With r2SCAN on HSE06 geometries, we obtain for Ru$_\text{Zr}$ in m-ZrO$_2$ (charge -3, spin 1/2, about C1 symmetry, nucleus: Zr with 7 O at 1.98 to 2.30 Å, 3.65 Å from the atom with the most spin) (remark: hardly checked against measurements for such a metal; this charge is never the stable one; the isotropic part is numerically unsure by about 3 MHz; the isotropic part lacks core polarization; in a test radical the isotropic part was over 25% off the all-electron value) an isotropic component of the ⁹¹Zr hyperfine tensor of 2.57 MHz. Calculations on Co$_\text{Hf}$ in HfZrO$_4$ (Pc) (polar orthorhombic phase, Hf and Zr in alternate (001) planes, charge +1, spin 1, about C1 symmetry, nucleus: Zr with 7 O at 2.08 to 2.29 Å, 3.63 Å from the atom with the most spin) with PBEsol on HSE06 geometries (remark: hardly checked against measurements for such a metal; a lower, rearranged state exists; the ground state is unsure; another electronic state than HSE06's; the isotropic part is numerically unsure by about 3 MHz; the isotropic part lacks core polarization) yield an isotropic component of the ⁹¹Zr hyperfine tensor of -2.42 MHz.